CdCu4O5 (No. 8); DFT (PBEsol); net magnetization 0.08 Bohr magnetons per atom
ZnCd3Te4 (No. 215), -3.6% uniaxial strain along [110]; DFT (PBE); calculated band-gap energy 0.56 eV
NbWV2O8 (No. 10), +1.5% uniaxial strain along [100], other dimensions held; DFT (PBE); mean distance to the closest neighbouring atom 1.978 Å; shortest center-to-vertex distance in the O coordination polyhedron 1.940 Å; maximum distance from O to its first-shell neighbors 2.045 Å
ZrSn2S6 (No. 12); GLLB-SC; electron band mass 0.82 m_0
Fe6CoMnNi2 (No. 99); MACE-MPA-0 (machine-learned potential); formation energy from the elements 0.03 eV per atom
Sr2ZrPbO6 (No. 12), on the lattice of Sr2ZrSnO6; DFT (PBE); calculated band-gap energy 2.45 eV
selenium (Se) (No. 12); PBE+D3(BJ); unit-cell edge length a 6.727 Å; lattice constant b 3.795 Å; length of lattice vector c 5.162 Å; density ρ 5.972 g/cm³; mean distance to the closest neighbouring atom 2.665 Å; lattice parameter β (conventional cell) 91.18 degrees [lab value: Se (phase not stated): density = 4.79 g/cm³ (given as specific gravity)]
WHf3Se2Te6 (P3m1); revPBE; mean density of states in a window of roughly ±0.4 eV centred on EF 0.399 states/eV per atom